compound	space group	case	functional	remark	result
SiH4/(2×2)-O/Pt(111) with a quarter monolayer of fcc-site O	-	coverage 0.94 per nm², reacted: split into SiH (on O and Pt) and 3 × H (on Pt), 3 Si-H bonds opened	r2SCAN+rVV10	not checked against measurements; other products may be lower	energy of reactive adsorption from the gas phase, negative for exothermic adsorption -3.95 eV
Ta2N	#162	solute Sn atoms, rich limits set by the pure elements or spontaneous vacancies, ignoring other compounds	RPBE on r2SCAN geometries	not checked against measurements	Ta-rich equilibrium activation enthalpy of interstitial diffusion, with its most stable site as the zero of energy 6.74 eV; N-rich equilibrium activation enthalpy of interstitial diffusion, with its most stable site as the zero of energy 7.92 eV
reaction Ni(tmeda)Cl2* → Ni(tmeda)Cl* + Cl* on Ni/Si-terminated NiSi(111)	-	tmeda: tetramethylethylenediamine	harmonic transition-state theory on rev-vdW-DF2	this method missed its lab check on barriers; it probably has a faster way to split; further bonds break past the saddle	log10 of the rate constant of the forward reaction in s⁻¹ at 200 °C 11.4; log10 of the rate constant of the forward reaction in s⁻¹ at 300 °C 11.6; log10 of the rate constant of the forward reaction in s⁻¹ at 400 °C 11.8; 300 °C reverse rate constant per site at unit coverages, log10(k/s⁻¹) -5.8; log10 of the reactive sticking probability at 300 °C 0.0
gaseous N2H4	-	10 Pa in 100 Pa of N2	unimolecular rate theory on ωB97M-V//PBE0-D3(BJ)	this method missed its lab check on main-group rates; faster routes may be missing	log10 of an upper bound on the total one-step unimolecular decomposition rate in s⁻¹ at 100 °C -24.6; log10 of an upper bound on the total one-step unimolecular decomposition rate in s⁻¹ at 200 °C -16.7; log10 of an upper bound on the total one-step unimolecular decomposition rate in s⁻¹ at 300 °C -11.6; log10 of an upper bound on the total one-step unimolecular decomposition rate in s⁻¹ at 400 °C -8.0; T at which k_uni,max = 0.01 s⁻¹ (upper bound, all one-step unimolecular decomposition channels) 695 °C
gaseous MoOClI	-	name: chloroiodooxomolybdenum	B2GP-PLYP-D3(BJ)//ωB97X-D3(BJ)	not checked against measurements; probably a little low, as the bonds to iodine come out too short	vertical EA 2.03 eV; anion vertical electron detachment energy (VEDE) 2.17 eV
gas-phase DEA channel SnCl3(NCO) + e⁻ → SnCl3 + NCO⁻	-	-	B2GP-PLYP-D3(BJ)//ωB97X-D3(BJ)	not checked against measurements	thermochemical threshold at 0 K 0.00 eV
abstraction GaF3(g) + CH3(g) → GaF2(g) + CH3F(g)	-	-	PBE0-D3(BJ)//ωB97X-D3(BJ)	-	enthalpy change of the reaction at 298 K 38.8 kJ/mol
low-density a-InGaZnO4 (ρ = 5.24 g/cm³)	-	Ga atom (neighbours O at 1.85, 1.92, 1.99 and 2.00 Å; H at 1.65 Å; nearest metal In at 3.08 Å; 1.65 Å from the defect) at interstitial H (charge -1; as H on metal; nearest metals Ga at 1.6 Å, In at 2.0 Å, Ga at 2.9 Å, Ga at 3.1 Å and Ga at 3.1 Å)	DFT (r2SCAN)	such values missed their lab check; a learned potential made the glass; usually not the lowest form at this charge	⁷¹Ga quadrupole coupling constant (C_Q) -7.3 MHz; quadrupole asymmetry parameter η 0.85
Ru2Al3	I4/mmm	interstitial Cl	RPBE	not checked against measurements	formation energy above that of the most favorable Cl site, at the Ru-rich extreme where the formation energy of a native defect falls to zero 2.77 eV; formation energy above that of the most favorable Cl site, at the Al-rich extreme where the formation energy of a native defect falls to zero 1.90 eV; E_f − E_f,min for Cl sites at mid-range chemical potentials 2.08 eV
a-SiO2 after densification	-	one CO2 molecule, at one cell's lowest site, centred 3.02 Å from the nearest atom of the undisturbed glass, closest contact O to O 2.68 Å	r2SCAN+rVV10	not checked against measurements; the glass is a bond-switching model	insertion energy (from the gas phase, negative when bound) -0.32 eV; change in zero-point energy on dissolution 0.04 eV
clean TiN (100) facet	-	(1-ethyl-1,4-cyclohexadiene)(ethylbenzene)ruthenium adsorbed on a full inhibitor layer of pyridine (bound by pyridine → C5H4N* + ½ H2; 4.5 per nm²), 1.78 nm² cell	optB88-vdW//r2SCAN+rVV10	not checked against measurements; its electronic state is in doubt	adsorption energy of the intact molecule, negative when bound -0.79 eV
AlAs	#216	calcium on an aluminum site at an antiphase domain boundary lying on (110), after sliding sideways from the ideal structure, charge -1	DFT (r2SCAN)	not checked against measurements; the reference site may not be converged	ΔE_seg (site adjacent to the fault plane, nearest position, negative = segregation favored) 0.187 eV; minimum segregation energy among sites near the fault, negative if attractive -0.250 eV
free pair of neutral nitrogen and antimony atoms	-	lowest electronic state found, head-on collision, by centre-of-mass energy	scalar-relativistic ωB97M-V	not checked against measurements	distance of closest approach r_0 at E = 1 eV 1.472 Å; distance of closest approach r_0 at E = 3 eV 1.422 Å; distance of closest approach r_0 at E = 10 eV 1.309 Å; distance of closest approach r_0 at E = 30 eV 1.144 Å; distance of closest approach r_0 at E = 100 eV 0.897 Å; distance of closest approach r_0 at E = 300 eV 0.665 Å
aqueous-phase conversion of [WO2F(OH)2(H2O)]⁻ to [WO2F2(OH)(H2O)]⁻ by HF with release of H2O	-	-	LC-ωPBE-D3(BJ)/SMD//B3LYP-D4 with no outer waters	not checked against measurements, and ωB97M-V/SMD's mean absolute error on binding constants is 8.1 log units	decadic logarithm of K_eq at 25 °C 8.6
gaseous TeH(SiMe3)	-	name: hydrido(trimethylsilyl)tellurium	PBE0-D3(BJ)//ωB97X-D3(BJ)	not checked against measurements	vertical ionization energy 8.09 eV; adiabatic ionization potential 7.87 eV
V on Ni(100) in pseudomorphic registry	-	-	DFT (PBEsol)	the same calculation in r2SCAN+rVV10 missed its lab check on wetting; the program warned about an electronic state	−E_ads per atom for the first monolayer, relative to free atoms (positive = bound) 5.93 eV
SbCl3 adsorbed on the hydroxylated (0001) surface of α-Al2O3, with 15.3 bridging OH groups per nm²	-	coverage 0.73 per nm², intact	r2SCAN+rVV10	-	length of the shortest adsorbate-to-surface Sb-O bond 2.70 Å; shortest H···Cl hydrogen-bond distance (surface O-H donor) 2.29 Å; maximum change in Sb–Cl bond length upon adsorption 0.063 Å
SiH4 adsorbed at the bare (-111) face of monoclinic HfO2	-	coverage 0.76 per nm², intact	r2SCAN+rVV10	at best metastable, as a reacted form is lower in r2SCAN+rVV10	q_ads (Bader, net) 0.17 e; vacuum-level change caused by the adsorbate 0.29 eV
diamond-cubic Ge	-	interstitial hydrogen paired with interstitial hydrogen (H_i–H_i), in its lowest form at each charge	DFT (r2SCAN)	-	minimum principal component of the elastic dipole tensor for q = 0 (positive = expansive) 2.8 eV; P_2 (q = 0), elastic dipole tensor eigenvalue with P_1 ≤ P_2 ≤ P_3 (positive for expansion) 3.0 eV; elastic dipole tensor, max. principal value (q = 0, > 0 for expansion) 3.0 eV
free pair of neutral indium and rhenium atoms	-	lowest electronic state found, relative to the separate atoms	scalar-relativistic ωB97M-V	not checked against measurements; lacks spin-orbit coupling, which matters here	interaction energy ΔE_int at 1.8 Å 9.900 eV; interaction energy ΔE_int at 2 Å 3.712 eV; interaction energy ΔE_int at 2.2 Å 1.122 eV; interaction energy ΔE_int at 2.4 Å -0.206 eV
Mo(110) with no preadsorbed species	-	band of the wag of CH2 bonded to C and S (mixed with the rock of CH3 bonded to C; one mode per cell) at the reacting site after the step EtSH → SEt* + H* (EtSH dissociates at a bond to H), 1.1 nm² cell	DFT (PBEsol)	such values missed their lab check in r2SCAN+rVV10; the product may have lower forms	harmonic vibrational frequency 1181 cm^-1
the gas-phase reaction B(OEt)3 → BH(OEt)2 + MeCHO	-	-	ωB97M-V//PBE0-D3(BJ)	not checked against measurements	reaction enthalpy ΔH_r at T = 298 K 186.8 kJ/mol; ΔG (298 K, 1 bar) 129 kJ/mol; ΔG (500 K, 1 bar) 87 kJ/mol; ΔG (700 K, 1 bar) 46 kJ/mol
initially bare (110) surface of rutile TiO2 after exchanging 0.9 oxygen atoms per square nanometer for 2 bromine atoms apiece	-	1.15 nm² cell	r2SCAN+rVV10	a rebuilt layer, which a real surface needn't reach; from a provisional projection; sensitive to the slab's thickness	Br-Ti ICOHP (avg.), added Br attached to 2 Ti -2.42 eV; average Br–Ti ICOBI of added Br atoms coordinated to 2 Ti 0.45
wurtzite ZnO alloyed with Li and In at 8.33% and 8.33% of the cation sites, respectively	-	stress-free, one quasi-random Zn40Li4In4O48 cell, single domain	r2SCAN+rVV10	-	frozen-ion piezoelectric stress coefficient e33 -0.57 C/m2; internal-strain part of the piezoelectric stress constant e33 1.96 C/m2; clamped-ion elastic stiffness constant c33 291 GPa
4H-SiC	#186	interstitial fluorine paired with a carbon interstitial (F_i–C_i), 4H polytype, charge -2, spin 1/2, about Cs symmetry, nucleus: C with 1 C at 1.45 Å and 3 Si at 1.80 to 1.93 Å, part of the defect and with the most spin, mean of 2 alike	PBEsol on HSE06 geometries	-	A_iso(¹³C) 18.7 MHz; ¹³C anisotropic hyperfine parameter b (A∥ = a + 2b) 24.8 MHz; spin-up minus spin-down electron count in the atom's Voronoi cell 0.252 electrons
amorphous In-Ga-Zn oxide (In:Ga:Zn = 10:1:1)	-	O atom (bonded to 2 In and 1 Ga; to 2 In, 1 Ga and 1 Zn without the defect; 3.13 Å from the defect) at an O vacancy (charge +2; the missing O was bonded to 3 In; nearest metals In at 2.4 Å, In at 2.6 Å, In at 2.9 Å, In at 2.9 Å and Zn at 3.2 Å)	DFT (r2SCAN)	such values missed their lab check; a learned potential made the glass; the sign means little, as η is near 1	oxygen-17 quadrupolar coupling C_Q 4.50 MHz; quadrupole asymmetry parameter η 0.94
beta-Si3N4 (0001) with 6.0 OH and 6.0 NH groups per nm²	-	H2O adsorbed on a full inhibitor layer of (dimethylamino)trimethylsilane (bound by SiMe3(NMe2) + H* → SiC3H9* + C2H7N; 2.0 per nm²), 1.50 nm² cell, gas at 10 Pa	transition-state theory on r2SCAN+rVV10	this method missed its lab check on layers' densities and losses; the slab has a lower form	log10 θ_eq of the intact molecule at 250 °C, neglecting reactions -7.9
rutile cell of 8 TiO2 formula units in which zirconium replaces 1 of the titanium atoms	-	(110) film clamped to the lattice of RuO2, space group C2, the ideal rutile cell's axes a ≤ b, single domain at 0 K and fixed strain	DFT-LDA	the same calculation in r2SCAN+rVV10 missed its lab check; functionals give different space groups; for one orientation of the dopants; the cell is polar, so this may be a frozen ferroelectric's response; undoped rutile TiO2 comes out much too soft	lowest principal static k-value 179; principal static dielectric constant ε_2 (ε_1 ≤ ε_2 ≤ ε_3) 202; static dielectric constant ε_s (largest principal component) 560
CH3CH2C(C)O adsorbed on Ru(10-15)	-	-	r2SCAN+rVV10//rev-vdW-DF2	the same calculation in rev-vdW-DF2 missed its lab check	formation energy referenced to gas-phase CH4, H2O and H2 2.39 eV
gaseous Sb(vinyl)3	-	name: trivinylantimony	r2SCAN-D4//ωB97X-D3(BJ)	not checked against measurements	vertical ionization energy 8.23 eV; adiabatic ionization energy (AIE) including structural rearrangement of the cation 6.31 eV
indium zinc oxide (amorphous, 5 In per 1 Zn)	-	Zn atom (bonded to 4 O; 2.95 Å from the defect) at interstitial H (charge -1; as H on metal; nearest metals In at 1.9 Å, In at 2.3 Å, Zn at 2.6 Å, Zn at 2.9 Å and In at 3.2 Å)	DFT (r2SCAN)	not checked against measurements; a learned potential made the glass; usually not the lowest form at this charge; without the cell's charged background, about 0.2 eV higher per unit of positive charge; with the core hole its sign may differ	Zn 1s BE shift (initial state only) vs. mean Zn BE of the defect-free film -0.35 eV; Zn 1s BE shift (initial state only, same atom, defective minus pristine) -0.02 eV
solid Zn2(C5H11N2)4 (C5H11N2 has SMILES C=C(C)[N-]N(C)C)	-	molecular crystal, space group P21, 2 formula units per primitive cell	rev-vdW-DF2	-	ρ_calc 1.326 g/cm3; lattice repeat distance along the unique axis 8.825 Å